2H-SnS2 (P-3m1) / HSE06@PBE / calculated largest energy gap near the Fermi level: 2.282 eV / calculated energy of the lowest unoccupied state relative to the highest occupied state: 2.282 eV [experiment: band gap 2.22 eV (CdI2 type, single crystal, 300 K, indirect, allowed transitions, optical absorption)]
GaZnAuTi (No. 47), magnesium-for-zinc substitution, 1 in every 8 substituted / PBEsol+DMFT / long-time d-shell moment in the paramagnet (maximum over sites): 0.281 μ_B / largest instantaneous d-shell magnetic moment: 1.710 μ_B